Computed values

Crystal, Symmetry, Case, Theory, Remark, Result
Ni₂GaSb, Pmn2₁, "+2.4% uniaxial strain along [001], other dimensions held", GGA-PBEsol, -, electronic density of states near the Fermi level (within about 0.2 eV) 0.337 states/eV per atom; E(ε) − E(0) 3.365 meV per atom; stress along the uniaxial loading direction (positive for tension) 3.273 GPa
TiNiSi₄, Amm2, -, DFT-LDA, "doubtful: the average over energy may be far from the value at the Fermi level itself, and can even change the other way", electronic density of states near the Fermi level (within about 0.2 eV) 0.543 states/eV per atom
Pt₂NI, P-4m2, -, revPBE, -, electronic density of states near the Fermi level (within about 0.2 eV) 0.472 states/eV per atom; mean carrier speed at the Fermi energy 2.587 10⁵ m/s
AlB2-type ThNi₂, -, on the lattice of ThCu2, DFT-LDA, -, electronic density of states near the Fermi level (within about 0.2 eV) 1.137 states/eV per atom; mean carrier speed at the Fermi energy 2.682 10⁵ m/s; maximum site-projected spin moment 0.000 μ_B